DFT results

amorphous multicomponent oxide with In, Ga and Zn cations in a mole ratio of 1:4:1, In atom (bonded to 6 O; 3.93 Å from the defect) at an O vacancy holding one H (charge -1; as H on metal; the missing O was bonded to 2 Ga; nearest metals Ga at 1.9 Å, Ga at 2.3 Å, Zn at 2.6 Å, Ga at 2.9 Å and Zn at 3.0 Å)
functional: HSE06 on r2SCAN geometries
remark: such values missed their lab check, which had only other elements; a learned potential made the glass; metals trap two of the electrons, and in HSE06 such forms are almost never as stable as charge +1
quadrupole coupling constant C_Q of ¹¹⁵In: 102 MHz

hexagonal boron nitride, Mg on the B site next to B on the N site, at the measured lattice, charge 0, spin 1/2, about C1 symmetry, nucleus: B with 2 N at 1.42 to 1.47 Å and 1 B at 1.61 Å, 1.61 Å from the atom with the most spin, mean of 2 alike
functional: hybrid DFT (HSE06)
remark: in a test radical the isotropic part was over 25% off the all-electron value
isotropic ¹¹B hyperfine coupling constant: -22.5 MHz
¹¹B anisotropic hyperfine constant b (A∥ = a + 2b): 3.41 MHz

clean InP(110) surface after uptake of 2.7 Br atoms/nm², in-plane supercell area: 1.47 nm2
functional: r2SCAN+rVV10
remark: a rebuilt layer, which a real surface needn't reach
initial-state mean Bader charge of the surface indium atoms that go on to bond 1 added Br: 0.90 e
Q_Bader (mean, after modification) of surface In bonded to 1 added Br: 1.01 e
average backbond length to P before the modification for surface In bound to 1 of the added Br (intact backbonds only): 2.538 angstrom
average backbond length to P after the modification for surface In bound to 1 of the added Br (intact backbonds only): 2.531 angstrom

slab model of the monoclinic ZrO2 (-111) surface (P21/c, free-standing, 6 cation layers), 1 Zr of the second cation layer replaced by Ca, with 1 O vacancy, per 44 Å² cell, no adsorbates
functional: LDA on r2SCAN+rVV10 geometries
remark: the same calculation in r2SCAN+rVV10 missed its lab check; includes a move of the O vacancy to the surface
energy change on moving Ca from the film's middle to the site, negative if favorable: -1.115 eV per Ca

amorphous multicomponent oxide with In, Ga and Zn cations in a mole ratio of 1:1:2, O atom (neighbours Zn at 1.89 Å (which has 4 O), Ga at 1.92 Å (4 O), Ga at 1.95 Å (4 O), Zn at 2.09 Å (4 O)), sample 6, generated by quenching, no defect introduced, smeared by 1 eV, energy axis anchored to the peak position measured for ZnO
functional: LAK with a full core hole on r2SCAN geometries
remark: such values missed their lab check; a learned potential made the glass
X-ray absorption onset E_onset at the O K edge (0.25 Mb criterion): 532.99 eV
normalized first moment of the O K-edge XAS spectrum over 528–548 eV: 538.77 eV
energy of the sole O K-edge XANES peak: 534.5 eV

4H-SiC [P63mc], Ga on Si's site next to Mg on Si's site, 4H polytype, charge -1, Cs symmetry, atom: the defect's Mg, with 4 C as neighbours
functional: DFT (r2SCAN)
remark: the ground state's spin is unsure
ωE (stiffest axis, all other atoms clamped): 389 cm^-1
Einstein wavenumber along the intermediate principal axis (all other atoms fixed): 347 cm^-1
Einstein-oscillator wavenumber ν̃_E for one atom vibrating along its axis of smallest force constant in an otherwise rigid lattice: 330 cm^-1

isolated Pt atom adsorbed at the B-type ledge of Co(0001) (triangular microfacet geometry)
functional: transition-state theory on r2SCAN+rVV10 with RPBE's prefactor
remark: this method missed its lab check on barriers; the adatom is metastable, as it's lower once it enters or rearranges the surface
step-down hop rate per path at 25 °C: 0.30 s⁻¹
step-down hop rate per path at 100 °C: 110 s⁻¹
step-down hop rate per path at 250 °C: 83000 s⁻¹
step-down hop rate per path at 400 °C: 3.4e+06 s⁻¹

cubic boron phosphide (BP) [F-43m, no. 216], under (111)[11-2] shear, all other stress components relaxed
functional: DFT (r2SCAN)
shear stress (true) at 42% applied shear strain: 29.4 GPa
shear stress (true) at 45.5% applied shear strain: 29.2 GPa
shear stress (true) at 46.4% applied shear strain: 28.3 GPa
shear stress (true) at 47.2% applied shear strain: 25.8 GPa

the gas-phase ligand exchange IrH3F3 + AlH3 → IrH4F2 + AlH2F
functional: transition-state theory with Eckart tunneling on ωB97M-V//ωB97X-D3(BJ)
remark: not checked against measurements; in ωB97M-V at 300 °C it's limited by collisions, so only an upper bound; a species has a lower, rearranged form; overstated, as the saddle lies below the reactants; the pair may be trapped as a complex; strong spin-orbit coupling is left out; a species is a high-lying quartet, not what would really form
log10 of the fraction of collisions leading to reaction at 100 °C (high-pressure limit): 0.0
log10 of the fraction of collisions leading to reaction at 200 °C (high-pressure limit): 0.0
log10 of the fraction of collisions leading to reaction at 300 °C (high-pressure limit): 0.0
log10 of the fraction of collisions leading to reaction at 400 °C (high-pressure limit): 0.0

amorphous In-Zn oxide (In:Zn = 1:5), O atom (neighbours Zn at 1.91 Å (which has 4 O), Zn at 1.92 Å (4 O), Zn at 1.95 Å (3 O), Zn at 2.01 Å (4 O); 2.63 Å from the defect) at an O vacancy holding one H (charge +1; as H on metal; the missing O was bonded to 4 Zn; nearest metals Zn at 1.9 Å, Zn at 2.0 Å, Zn at 2.0 Å, Zn at 2.6 Å and In at 3.0 Å)
functional: HSE06 on r2SCAN geometries
remark: such values missed their lab check; a learned potential made the glass
C_Q(¹⁷O): 1.26 MHz
quadrupole asymmetry parameter η: 0.52

oxygen vacancy with incorporated nitrogen near the interface between amorphous Al2O3 and the amorphous InGa3Zn2O8 beneath it, z = 5.2 Å into amorphous Al2O3, with z = 0 at interface 1
functional: HISS
remark: one site in one model; a lower structure may be missing; the defect moves or rebonds away from this site; includes a wider rearrangement of the stack; not checked against measurements
ΔE_pass relative to N2 molecules, EF at mid-gap of a-InGa3Zn2O8 (negative = exothermic): 1.61 eV
DFT reaction energy of NH3 passivation with 3/2 H2 by-product, EF at mid-gap in amorphous InGa3Zn2O8 (negative values exothermic): 2.83 eV

CuCl(110) facet, reaction Cu(OCH3)* → Cu vacancy + Cu(OCH3)(g) at a top Cu atom (originally bonded to 3 Cl), in-plane supercell area: 1.60 nm2
functional: HSE06-D3(BJ)//r2SCAN+rVV10
remark: not checked against measurements; the whole slab distorted, so it may not be the real surface
energy required for desorption of the etch product: 3.18 eV